AM05 gives cubic CdAu3 in Pm-3m, no. 221 (at 6 GPa) (remark: doubtful) a mean carrier speed at the Fermi energy of 11.01 10⁵ m/s.
revPBE gives hexagonal TiHfN2 in P-6m2, no. 187 (on the lattice of HfZrN2) (remark: doubtful) a mean carrier speed at the Fermi energy of 3.493 10⁵ m/s.
GGA-PBEsol predicts that hexagonal TaN (tantalum nitride) in P63/mmc, no. 194 (remark: doubtful) has a mean carrier speed at the Fermi energy of 5.358 10⁵ m/s and a total energy per atom referenced to the wurtzite (B4) structure of -231.4 meV per atom.
AM05 predicts that rhombohedral Fe2AsBr in R-3m, no. 166 (on the lattice of Fe2PBr) has a mean carrier speed at the Fermi energy of 1.399 10⁵ m/s and a maximum local spin moment of 1.050 μB.